DFT results

r2SCAN+rVV10 gives the reaction B(CH3)3(g) → B(CH3)2* + CH3* (dissociative adsorption) at two neighbouring top atoms (bare C and bare C) on (111) surface of diamond covered with hydrogen except at the reaction site (surface supercell of 0.88 nm²) a B-C bond length of the newly formed bond in the product of 1.67 Å and a length of the newly formed C-C bond in the product of 1.53 Å.